N at the O position (NO) (next to 2 Ir and 1 Ru) in HfIrO8Ru2 (P2/m) (doped with 12.5% nitrogen) was studied in GGA-PBE, where its unit-cell parameter a equals 4.651 angstrom, its lattice parameter b equals 3.153 angstrom, its cell parameter along the c axis equals 9.246 angstrom, its ⟨dNN⟩ (dopant site, 3-fold coordination) equals 1.930 angstrom and its relative change in mean atomic volume equals 0.157 %.

cadmium(II) oxide (CdO) (F-43m) was studied in GGA-PBE, where its unit-cell parameter a equals 5.148 angstrom, its ρ equals 6.251 g/cm^3, its average nearest-neighbor distance equals 2.229 angstrom and its mean Cd–neighbor distance (4 nearest neighbors) equals 2.229 angstrom. When CdO (cubic, Fm-3m) is measured, the density is 8150 kg/m³ (298 K).

Ba2O9SrTi3 (Cmmm) was studied in r²SCAN, where its unit-cell parameter a equals 5.618 angstrom, its lattice parameter b equals 16.84 angstrom, its cell parameter along the c axis equals 3.969 angstrom, its ρ equals 5.749 g/cm^3, its average nearest-neighbor distance equals 2.142 angstrom and its mean Ti–neighbor distance (6 nearest neighbors) equals 1.985 angstrom.

Within GGA-PBEsol, Ge2SSe (Cm) is found to have a unit-cell parameter a of 6.795 angstrom, a lattice parameter b of 3.839 angstrom, a cell parameter along the c axis of 6.638 angstrom, a ρ of 5.200 g/cm^3, an average nearest-neighbor distance of 2.590 angstrom and a lattice angle β of the conventional cell of 109.1 degrees.

Within GGA-PBE, Pb at the Li position (PbLi) in LiScSn (F-43m) (1/8 substitution) is found to have a unit-cell parameter a of 6.423 angstrom, a ⟨dNN⟩ (dopant site, 8-fold coordination) of 3.003 angstrom and a relative change in mean atomic volume of 4.577 %.

Within rev-vdW-DF2, In at the W position (InW) in 2H-tungsten telluride (1/8 substitution) is found to have a unit-cell parameter a of 3.550 angstrom, a cell parameter along the c axis of 14.57 angstrom, a ⟨dNN⟩ (dopant site, 6-fold coordination) of 2.964 angstrom and a relative change in mean atomic volume of 4.102 %.

Within GGA-PBE, Ge5Si11 (Pm) is found to have a unit-cell parameter a of 6.778 angstrom, a lattice parameter b of 3.917 angstrom and a cell parameter along the c axis of 12.93 angstrom.

Ag2CsI3 (Cmcm) was studied in GGA-PBEsol, where its unit-cell parameter a equals 11.32 angstrom, its lattice parameter b equals 13.96 angstrom and its cell parameter along the c axis equals 5.851 angstrom.

In3Ga2P3As2 (Cm) was studied in GGA-PBE, where its unit-cell parameter a equals 13.76 angstrom, its lattice parameter b equals 4.146 angstrom and its cell parameter along the c axis equals 10.18 angstrom.

Within GGA-PBEsol, C at the N position (CN) (site 3 of 8) in Al3N4Y (Cm) (doped with 12.5% carbon) is found to have a unit-cell parameter a of 21.09 angstrom, a lattice parameter b of 3.287 angstrom, a cell parameter along the c axis of 5.889 angstrom, a ⟨dNN⟩ (dopant site, 3-fold coordination) of 2.016 angstrom and a relative change in mean atomic volume of 1.389 %.

Ga at the Cd position (GaCd) (next to 1 S and 3 Se) in CdSSeZn (P3m1) (1/8 substitution) was studied in GGA-PBE, where its unit-cell parameter a equals 4.089 angstrom, its cell parameter along the c axis equals 13.60 angstrom, its ⟨dNN⟩ (dopant site, 4-fold coordination) equals 2.472 angstrom and its relative change in mean atomic volume equals -0.252 %.

Within GGA-PBE, Cu substituting for Mn in β-Mn2V2O7 (C2/m) (1 in 6) (remark: not the ground state) is found to have a unit-cell parameter a of 7.110 angstrom, a lattice parameter b of 8.425 angstrom, a cell parameter along the c axis of 5.095 angstrom, a ⟨dNN⟩ (dopant site, 6-fold coordination) of 2.313 angstrom and a relative change in mean atomic volume of 3.853 %.

Within GGA-PBEsol, N at the O position (NO) (next to 3 Mg and 3 Zn) in MgO2Zn (C2/m) (1/16 substitution) is found to have a unit-cell parameter a of 9.974 angstrom, a lattice parameter b of 3.007 angstrom, a cell parameter along the c axis of 5.188 angstrom, a ⟨dNN⟩ (dopant site, 6-fold coordination) of 2.107 angstrom and a relative change in mean atomic volume of 0.339 %.

As substituting for Se (site 1 of 2) in HfSeS (P-3m1) (1 in 16) was studied in r2SCAN+D3(BJ), where its unit-cell parameter a equals 3.682 angstrom, its cell parameter along the c axis equals 24.22 angstrom, its ⟨dNN⟩ (dopant site, 3-fold coordination) equals 2.655 angstrom and its relative change in mean atomic volume equals -0.355 %.

RuTi (Pm-3m) was studied in DFT-LDA, where its unit-cell parameter a equals 3.022 angstrom, its ρ equals 8.965 g/cm^3, its average nearest-neighbor distance equals 2.617 angstrom and its shortest interatomic distance d_min equals 2.617 angstrom. In experiments on RuTi (Pm-3m), a = 3.06 Å (CsCl type).

Within GGA-PBEsol, Y substituting for Zr in HfZr (P-6m2) (under -3% of biaxial strain in the (0001) plane, 1 in 18) is found to have a unit-cell parameter a of 3.076 angstrom, a cell parameter along the c axis of 5.193 angstrom, a ⟨dNN⟩ (dopant site, 12-fold coordination) of 3.147 angstrom and a relative change in mean atomic volume of 0.365 %.